DFT results

formula, space group, theory, formation energy [eV/atom]
rhombohedral Tl3Sc3HfSe8, R-3m, r²SCAN+rVV10, -1.47
monoclinic protactinium tetraiodide, C2/c, r²SCAN+rVV10, -1.11
tetragonal La2TiAu3Al4, P-4m2, r2SCAN, -0.69
NbNi4, Imma, r2SCAN, -0.17
orthorhombic Hf2Pd5Pt, Pbam, r2SCAN, -0.93
tetragonal BaRuIrSi2, I-4m2, r2SCAN, -0.82
rhombohedral CsKLiBi, R3m, r²SCAN+rVV10, -0.49
orthorhombic YNbNi2Sn2, Pmn21, r2SCAN, -0.56
VAu, C2/m, r2SCAN, -0.04
orthorhombic ZnMnTiS4, Imma, r2SCAN, -1.19
monoclinic Fr2MnI4, P21/m, r²SCAN+U+rVV10, -1.38
Li2CeTeO6, R-3, r2SCAN, -2.26
triclinic ordered Na0.5Li0.5AsS2, P1, r2SCAN, -0.70
C20H20Cl2N4PtS4, P-1, r²SCAN+rVV10, -0.10
rhombohedral Ca3Pt7Al2, R-3m, r2SCAN, -1.07
tetragonal MgRh14Ir, P4/mmm, r2SCAN, -0.07